Calculated properties

## Si3≡C• center with its central C replaced by P near the polar-face 4H-SiC/SiO₂ interface, 1.0 Å into the 4H-SiC from its (0001̄) carbon-face interface with SiO₂ (interface 2)
HISS results
remark: one site in one model; shallow levels aren't counted
q (stable for all EF in the 4H-SiC gap): 0.00 e